Simulation summary

* BaAuAg in C2/m: DFT-LDA DOS within ~0.2 eV of E<sub>F</sub> 0.416 states/eV per atom
* C<sub>6</sub>H<sub>12</sub>N<sub>2</sub>PdS<sub>4</sub> in P-1, at 6 gigapascals: rev-vdW-DF2 hole effective mass (harmonic mean over directions) 1.981 m0
* BaMnBi<sub>2</sub>O<sub>8</sub> in C2/m: PBE0 theoretical electronic band gap 3.1 eV
* Hf<sub>3</sub>IrHg<sub>2</sub>Al<sub>3</sub> in P-62m, at 12 gigapascals: GGA-PBEsol DOS within ~0.2 eV of E<sub>F</sub> 0.325 states/eV per atom